According to r2SCAN on HSE06 geometries, Fe on Ga's site next to Sn on Ga's site in wurtzite GaN (space group P63mc) (charge 0, spin 2, about Cs symmetry, nucleus: Ga with 4 N at 1.92 to 1.96 Å, 3.26 Å from the atom with the most spin, mean of 2 alike) has a quadrupole coupling eQVzz/h of ⁶⁹Ga of 6.19 MHz and a net spin on the atom (in its Voronoi cell) of 0.004 electrons.
According to hybrid DFT (HSE06), the H–Ca complex (Hᵢ–Ca_Ga) in β-gallium oxide (charge +1, spin 1/2, on the Ga site with 6 O at a mean 2.00 Å, about C1 symmetry, nucleus: Ga with 6 O at 1.94 to 2.07 Å, 2.07 Å from the atom with the most spin) has a quadrupole coupling eQVzz/h of ⁶⁹Ga of 16.4 MHz, a field-gradient asymmetry η of 0.46, a net spin on the atom (in its Voronoi cell) of -0.005 electrons, a net s spin on the atom (in its PAW sphere) of -0.003 electrons and a net p spin on the atom (in its PAW sphere) of -0.005 electrons.